First-principles data

1. amorphous phase of In-Ga-Zn-O with 5:1:3 cation stoichiometry, In atom (with a share of the trapped electrons; neighbours O at 2.15, 2.18, 2.18 and 2.23 Å; nearest metal Ga at 2.99 Å; 2.12 Å from the defect) at an O vacancy (charge 0; the missing O was bonded to 2 In, 1 Ga and 1 Zn; nearest metals Ga at 1.8 Å, In at 2.1 Å, In at 2.1 Å, Zn at 2.5 Å and Ga at 3.5 Å): HSE06 ΔSCF on r2SCAN geometries (remark: not checked against measurements; a learned potential made the glass) EB(In 3d) − ⟨EB(In 3d, defect-free film)⟩ -0.29 eV
2. octafluorocyclobutane adsorbed on bare Ir(111), coverage 0.98 per nm², intact: r2SCAN+rVV10 min. nonbonded d(F···Ir), F in adsorbate, Ir in surface 3.14 angstrom, largest change in C-F bond length on adsorption 0.010 angstrom